Computed values

formula  theory  result
gaseous cyclo[CH(SiCl3)CHCHCHCH]  PBE0-D3(BJ)  shortest Si-Cl distance 2.030 Å; longest Si-Cl distance 2.04 Å; Si-C distance 1.87 Å; shortest C-H distance 1.080 Å; longest C-H distance 1.09 Å; shortest C-C distance 1.350 Å
gaseous SiCl2(SMe2)  PBE0-D3(BJ)  shortest Si-Cl distance (centre to ligand) 2.136 Å; longest Si-Cl distance (centre to ligand) 2.147 Å; Si-S distance (centre to ligand) 2.447 Å; intrinsic atomic orbital charge on the central Si 0.40 e; Bader charge on the central Si 1.43 e